Computed values

crystal & space group & functional & result \\
\hline
LuInO3 & P63cm & the study of doping limits (r2SCAN, against HSE06's band edges) & upper limit of the Fermi level under n-type doping, measured down from the CBM -1.04 eV; VBM-referenced Fermi energy at the hole-doping limit 0.95 eV \\
Ba2SiTe4 & P21/m & the study of doping limits (r2SCAN+rVV10, against HSE06's band edges) & upper limit of the Fermi level under n-type doping, measured down from the CBM 0.62 eV \\